Calculated properties

crystal & space group & system & functional & remark & energy of substitution [eV] \\
\hline
Ta₄CN & P3̄m1 & Mo dopant on a Ta site (next to 3 C), 1 in 16 & DFT (r2SCAN) & doubtful: it includes the strain energy of another functional's geometry & 1.00 \\
In4Sn3Pb & I-42m & Al substituting for Pb, 1 in 4 & DFT (LDA) & doubtful: it includes the strain energy of another functional's geometry & 0.36 \\
Ga5As4Bi & Cm & P substituting for As (site 2 of 2), 1 in 12 & DFT (PBE) & doubtful: it includes the strain energy of another functional's geometry & -0.02 \\
ordered Cs₀.₅Rb₀.₅InTe₂ & C2 & P dopant on a Te site (site 2 of 2), 1 in 16 & r2SCAN+D3(BJ)-ATM & doubtful: it includes the strain energy of another functional's geometry & 2.00 \\